The reaction O-ZrCl3* + H2O + H2O → O-ZrCl2(OH)* + HCl + H2O (co-reactant's ligand exchange; following O-H* + ZrCl4 → O-ZrCl3* + HCl; the grafted Zr is bonded to one O and one OH of the surface) on hydroxylated α-cristobalite SiO₂(101) with 4.9 single silanols per nm² (cell cross-section 1.63 nm² parallel to the surface) was studied in ωB97M-V//r2SCAN+rVV10 with a CCSD(T) cluster correction (remark: r2SCAN+rVV10 missed its lab check on barriers), where its activation barrier (from the adsorbed state) equals 1.48 eV, its transition-state energy (relative to the separated reactants) equals -0.29 eV, its reverse barrier (from the adsorbed products) equals 0.25 eV and its overall barrier (largest rise from any state to a later one, desorption included) equals 2.01 eV.
The etch step (*Si)2(*SiCl)Si• + CH2F2(g) → (*Si)2(*SiCl)SiF + CH2F(g) (the dangling bond taking F from CH2F2) on (2×1)-reconstructed Si(100) surface with each dimer atom capped by a single Cl (computational cell spanning 1.18 nm² in the surface plane) was studied in r2SCAN+rVV10 (remark: this method missed its lab check on barriers; semilocal DFT tends to lower or remove radicals' barriers), where its activation barrier (from the adsorbed state) equals 0.71 eV, its transition-state energy (relative to the separated reactants) equals 0.50 eV, its reverse barrier (from the adsorbed products) equals 1.26 eV and its overall barrier (largest rise from any state to a later one, desorption included) equals 0.71 eV.